DFT results

Within r2SCAN meta-GGA, vacancy-mediated migration of lanthanum in cobalt disilicide (Fm-3m, #225) (Si sublattice, paired with V_Si, rich limits at the elemental references or the onset of spontaneous vacancy formation, other compounds not considered) (remark: this method missed its lab check; a structure wasn't relaxed in its final electronic state; an upper bound; diffusion in real samples may be far faster) is found to have an activation energy for diffusion including vacancy formation in the cobalt-rich limit of 1.33 eV and an activation energy for diffusion including vacancy formation in the silicon-rich limit of 1.95 eV.
Within RPBE on r²SCAN geometries, Os migration by the vacancy mechanism in Ti2CN (I41/amd) (an ordered alloy, on Ti's site, paired with a vacancy of Ti) (remark: the same calculation in r2SCAN missed its lab check; diffusion in real samples may be far faster) is found to have an equilibrium-vacancy diffusion activation energy with μ_Ti set to bulk Ti of 8.71 eV.
Vacancy-mediated migration of indium in pentatitanium trisilicide (P6_3/mcm, #193) (Ti sublattice, paired with V_Ti, rich limits at the elemental references or the onset of spontaneous vacancy formation, other compounds not considered) was studied in optB86b-vdW on r²SCAN geometries (remark: the same calculation in r2SCAN missed its lab check; an upper bound; diffusion in real samples may be far faster), where its activation energy for diffusion including vacancy formation in the titanium-rich limit equals 5.17 eV and its activation energy for diffusion including vacancy formation in the silicon-rich limit equals 3.93 eV.
Ni migration by the vacancy mechanism in IrSi (Pnma) (on Si's site, paired with a vacancy of Si, axes b < a < c, rich limits set by the pure elements or spontaneous vacancies, ignoring other compounds) was studied in r2SCAN meta-GGA (remark: this method missed its lab check; an upper bound; diffusion in real samples may be far faster), where its activation energy for diffusion including vacancy formation in the iridium-rich limit equals 2.49 eV and its activation energy for diffusion including vacancy formation in the silicon-rich limit equals 3.95 eV.
Within r2SCAN meta-GGA, Pt migration by the vacancy mechanism in Ti2AlN (P63/mmc) (on Al's site, paired with a vacancy of Al) (remark: this method missed its lab check; diffusion in real samples may be far faster) is found to have an equilibrium-vacancy diffusion activation energy with μ_Al set to bulk Al of 4.07 eV.
Within PBEsol on r²SCAN geometries, vacancy-mediated migration of indium in niobium trialuminide (I4/mmm, #139) (Al sublattice, paired with V_Al, rich limits at the elemental references or the onset of spontaneous vacancy formation, other compounds not considered) (remark: the same calculation in r2SCAN missed its lab check; diffusion in real samples may be far faster) is found to have an activation energy for diffusion including vacancy formation in the niobium-rich limit of 2.44 eV and an activation energy for diffusion including vacancy formation in the aluminum-rich limit of 3.01 eV.
Mo migration by the vacancy mechanism in Ni3Si (Pm-3m) (on Ni's site, paired with a vacancy of Ni, rich limits set by the pure elements or spontaneous vacancies, ignoring other compounds) was studied in PBEsol on r²SCAN geometries (remark: the same calculation in r2SCAN missed its lab check; an upper bound; diffusion in real samples may be far faster), where its activation energy for diffusion including vacancy formation in the nickel-rich limit equals 2.50 eV and its activation energy for diffusion including vacancy formation in the silicon-rich limit equals 1.79 eV.
Within r2SCAN meta-GGA, vacancy-mediated migration of antimony in hafnium (P6_3/mmc, #194) (substitutional on the Hf site, paired with V_Hf) (remark: this method missed its lab check on differences between solutes) is found to have an Ea for diffusion, equilibrium cv of 3.24 eV and an activation energy of diffusion at a fixed vacancy concentration of 0.72 eV.
Within RPBE on r²SCAN geometries, vacancy-mediated migration of rhodium in tantalum (Im-3m, #229) (substitutional on the Ta site, paired with V_Ta) (remark: the same calculation in r2SCAN missed its lab check on differences between solutes) is found to have an Ea for diffusion, equilibrium cv of 4.26 eV and an activation energy of diffusion at a fixed vacancy concentration of 1.31 eV.
Vacancy-mediated migration of tin in Ni-Al compound Ni2Al3 (P-3m1, #164) (Sn_Ni + V_Ni start, lowest-energy pair with Sn on the Al site, rich limits from the elemental phases or spontaneous vacancy formation, competing phases ignored) was studied in r2SCAN meta-GGA (remark: this method missed its lab check; an upper bound; diffusion in real samples may be far faster), where its activation energy for diffusion including vacancy formation in the nickel-rich limit equals 3.61 eV and its activation energy for diffusion including vacancy formation in the aluminum-rich limit equals 2.01 eV.
Migration of the aluminum vacancy in Os-Al compound OsAl (Pm-3m, #221) (self-diffusion, μ limits set by elemental reference phases or by vacancy formation energy reaching zero, no competing compounds included) was studied in RPBE on r²SCAN geometries (remark: the same calculation in r2SCAN missed its lab check; diffusion in real samples may be far faster), where its activation energy for diffusion including vacancy formation in the osmium-rich limit equals 5.56 eV and its activation energy for diffusion including vacancy formation in the aluminum-rich limit equals 6.28 eV.
Within optB86b-vdW on r²SCAN geometries, Si migration by the vacancy mechanism in Mo3Al (Pm-3n) (starting from Si on Mo's site and a vacancy of Mo, whose lowest pair has Si moved to Al's site, rich limits set by the pure elements or spontaneous vacancies, ignoring other compounds) (remark: the same calculation in r2SCAN missed its lab check; an upper bound; diffusion in real samples may be far faster) is found to have an activation energy for diffusion including vacancy formation in the molybdenum-rich limit of 4.74 eV and an activation energy for diffusion including vacancy formation in the aluminum-rich limit of 4.44 eV.
Within optB86b-vdW on r²SCAN geometries, vacancy-mediated migration of tin in platinum dialuminide (Fm-3m, #225) (Al sublattice, paired with V_Al, rich limits at the elemental references or the onset of spontaneous vacancy formation, other compounds not considered) (remark: the same calculation in r2SCAN missed its lab check; diffusion in real samples may be far faster) is found to have an activation energy for diffusion including vacancy formation in the platinum-rich limit of 1.73 eV and an activation energy for diffusion including vacancy formation in the aluminum-rich limit of 3.05 eV.
Ga migration by the vacancy mechanism in NbC (Fm-3m) (on Nb's site, paired with a vacancy of Nb, rich limits set by the pure elements or spontaneous vacancies, ignoring other compounds) was studied in optB86b-vdW on r²SCAN geometries (remark: the same calculation in r2SCAN missed its lab check; diffusion in real samples may be far faster), where its activation energy for diffusion including vacancy formation in the niobium-rich limit equals 7.90 eV and its activation energy for diffusion including vacancy formation in the carbon-rich limit equals 7.78 eV.
Within RPBE on r²SCAN geometries, W migration by the vacancy mechanism in MoC (P-6m2) (on Mo's site, paired with a vacancy of Mo, rich limits set by the pure elements or spontaneous vacancies, ignoring other compounds) (remark: the same calculation in r2SCAN missed its lab check; diffusion in real samples may be far faster) is found to have an activation energy for diffusion including vacancy formation in the molybdenum-rich limit of 8.88 eV and an activation energy for diffusion including vacancy formation in the carbon-rich limit of 8.51 eV.
Vacancy-mediated migration of potassium in zirconium diboride (P6/mmm, #191) (Zr sublattice, paired with V_Zr, rich limits at the elemental references or the onset of spontaneous vacancy formation, other compounds not considered) was studied in r2SCAN meta-GGA (remark: this method missed its lab check; may not be converged with the cell's size; diffusion in real samples may be far faster), where its activation energy for diffusion including vacancy formation in the zirconium-rich limit equals 10.54 eV and its activation energy for diffusion including vacancy formation in the boron-rich limit equals 7.34 eV.
Within RPBE on r²SCAN geometries, vacancy-mediated migration of sodium in gold (Fm-3m, #225) (substitutional on the Au site, paired with V_Au) (remark: the same calculation in r2SCAN missed its lab check on differences between solutes) is found to have an Ea for diffusion, equilibrium cv of 0.70 eV and an activation energy of diffusion at a fixed vacancy concentration of 0.42 eV.
Sb migration by the vacancy mechanism in Cu (Fm-3m) (on Cu's site, paired with a vacancy of Cu) was studied in PBEsol on r²SCAN geometries (remark: the same calculation in r2SCAN missed its lab check on differences between solutes), where its Ea for diffusion, equilibrium cv equals 1.70 eV and its activation energy of diffusion at a fixed vacancy concentration equals 0.45 eV.
Ta migration by the vacancy mechanism in ScAl (Pm-3m) (on Al's site, paired with a vacancy of Al, rich limits set by the pure elements or spontaneous vacancies, ignoring other compounds) was studied in RPBE on r²SCAN geometries (remark: the same calculation in r2SCAN missed its lab check; the whole cell distorts, so it may depend on the cell's size; an upper bound; diffusion in real samples may be far faster), where its activation energy for diffusion including vacancy formation in the scandium-rich limit equals 3.05 eV and its activation energy for diffusion including vacancy formation in the aluminum-rich limit equals 3.92 eV.
Within PBEsol on r²SCAN geometries, Rh migration by the vacancy mechanism in WC (P-6m2) (on C's site, paired with a vacancy of C, rich limits set by the pure elements or spontaneous vacancies, ignoring other compounds) (remark: the same calculation in r2SCAN missed its lab check; an upper bound; diffusion in real samples may be far faster) is found to have an activation energy for diffusion including vacancy formation in the tungsten-rich limit of 4.67 eV and an activation energy for diffusion including vacancy formation in the carbon-rich limit of 5.16 eV.
Vacancy-mediated migration of potassium in molybdenum phosphide (P-6m2, #187) (Mo sublattice, paired with V_Mo, rich limits at the elemental references or the onset of spontaneous vacancy formation, other compounds not considered) was studied in PBEsol on r²SCAN geometries (remark: the same calculation in r2SCAN missed its lab check; a structure wasn't relaxed in its final electronic state; an upper bound; diffusion in real samples may be far faster), where its activation energy for diffusion including vacancy formation in the molybdenum-rich limit equals 6.07 eV and its activation energy for diffusion including vacancy formation in the phosphorus-rich limit equals 4.54 eV.
Vacancy-mediated migration of titanium in vanadium nitride (P-6m2, #187) (substitutional on the V site, paired with a V vacancy, chemical potentials limited by the elemental phases or spontaneous vacancy formation, competing compounds neglected) was studied in PBEsol on r²SCAN geometries (remark: the same calculation in r2SCAN missed its lab check; diffusion in real samples may be far faster), where its activation energy for diffusion including vacancy formation in the vanadium-rich limit equals 7.16 eV and its activation energy for diffusion including vacancy formation in the nitrogen-rich limit equals 4.40 eV.
Vacancy-mediated migration of calcium in titanium disilicide (Fddd, #70) (at a Si lattice site with a paired Si vacancy, cell axes ordered a < b < c, rich limits bounded by the pure elements or by spontaneously forming vacancies, no competing compounds included) was studied in optB86b-vdW on r²SCAN geometries (remark: the same calculation in r2SCAN missed its lab check; diffusion in real samples may be far faster), where its activation energy for diffusion including vacancy formation in the titanium-rich limit equals 2.05 eV and its activation energy for diffusion including vacancy formation in the silicon-rich limit equals 2.88 eV.
Within r2SCAN meta-GGA, Sb migration by the vacancy mechanism in Al3Sc (Pm-3m) (on Al's site, paired with a vacancy of Al, rich limits set by the pure elements or spontaneous vacancies, ignoring other compounds) (remark: this method missed its lab check; diffusion in real samples may be far faster) is found to have an activation energy for diffusion including vacancy formation in the aluminum-rich limit of 2.23 eV and an activation energy for diffusion including vacancy formation in the scandium-rich limit of 1.58 eV.
Vacancy-mediated migration of germanium in purple plague (Fm-3m, #225) (Al sublattice, paired with V_Al, rich limits at the elemental references or the onset of spontaneous vacancy formation, other compounds not considered) was studied in optB86b-vdW on r²SCAN geometries (remark: the same calculation in r2SCAN missed its lab check; diffusion in real samples may be far faster), where its activation energy for diffusion including vacancy formation in the gold-rich limit equals 1.74 eV and its activation energy for diffusion including vacancy formation in the aluminum-rich limit equals 2.40 eV.
Vacancy-mediated migration of scandium in molybdenum (Im-3m, #229) (substitutional on the Mo site, paired with V_Mo) was studied in optB86b-vdW on r²SCAN geometries (remark: the same calculation in r2SCAN missed its lab check on differences between solutes), where its Ea for diffusion, equilibrium cv equals 4.08 eV and its activation energy of diffusion at a fixed vacancy concentration equals 1.19 eV.
Within PBEsol on r²SCAN geometries, vacancy-mediated migration of copper in nickel disilicide (Fm-3m, #225) (Ni sublattice, paired with V_Ni, rich limits at the elemental references or the onset of spontaneous vacancy formation, other compounds not considered) (remark: the same calculation in r2SCAN missed its lab check; an upper bound; diffusion in real samples may be far faster) is found to have an activation energy for diffusion including vacancy formation in the nickel-rich limit of 5.48 eV and an activation energy for diffusion including vacancy formation in the silicon-rich limit of 4.13 eV.
Within optB86b-vdW on r²SCAN geometries, vacancy-mediated migration of indium in rhenium (P6_3/mmc, #194) (substitutional on the Re site, paired with V_Re) (remark: the same calculation in r2SCAN missed its lab check on differences between solutes) is found to have an Ea for diffusion, equilibrium cv of 4.73 eV and an activation energy of diffusion at a fixed vacancy concentration of 1.40 eV.
Within r2SCAN meta-GGA, vacancy-mediated migration of chromium in rhodium aluminide (Pm-3m, #221) (Rh sublattice, paired with V_Rh, rich limits at the elemental references or the onset of spontaneous vacancy formation, other compounds not considered) (remark: this method missed its lab check; an upper bound; diffusion in real samples may be far faster) is found to have an activation energy for diffusion including vacancy formation in the rhodium-rich limit of 5.33 eV and an activation energy for diffusion including vacancy formation in the aluminum-rich limit of 3.55 eV.
Within RPBE on r²SCAN geometries, vacancy-mediated migration of iron in osmium (P6_3/mmc, #194) (substitutional on the Os site, paired with V_Os) (remark: the same calculation in r2SCAN missed its lab check on differences between solutes) is found to have an Ea for diffusion, equilibrium cv of 5.72 eV and an activation energy of diffusion at a fixed vacancy concentration of 2.64 eV.
Within PBEsol on r²SCAN geometries, vacancy-mediated migration of cadmium in dimolybdenum carbide (Pbcn, #60) (substituting for Mo, with an Mo vacancy partner, cell setting a < c < b, rich conditions bounded by the elemental phases or by spontaneous vacancy formation, other compounds neglected) (remark: the same calculation in r2SCAN missed its lab check; diffusion in real samples may be far faster) is found to have an activation energy for diffusion including vacancy formation in the molybdenum-rich limit of 5.51 eV and an activation energy for diffusion including vacancy formation in the carbon-rich limit of 5.21 eV.
V migration by the vacancy mechanism in HfN (Fm-3m) (on Hf's site, paired with a vacancy of Hf, rich limits set by the pure elements or spontaneous vacancies, ignoring other compounds) was studied in r2SCAN meta-GGA (remark: this method missed its lab check; diffusion in real samples may be far faster), where its activation energy for diffusion including vacancy formation in the hafnium-rich limit equals 4.89 eV and its activation energy for diffusion including vacancy formation in the nitrogen-rich limit equals 4.01 eV.